Formula  Symmetry  System  Functional  Result
B19 VPt  -  under uniaxial strain of +1.5% in the [001] direction  rVV10  density of states within about 0.2 eV of the Fermi energy 1.088 states/eV per atom; average v_F 2.961 10⁵ m/s; elastic strain energy 2.795 meV per atom; stress along the uniaxial loading direction (positive for tension) 4.402 GPa
RbIrS2  R3m  -  TM  volume per atom 20.9 Å^3/atom
NaIrS2  P63/mmc  -  v2-sregTM  calculated band-gap energy 1.00 eV
TiTa4Mo  P-1  -  DFT (PBEsol)  volume per atom 17.0 Å^3/atom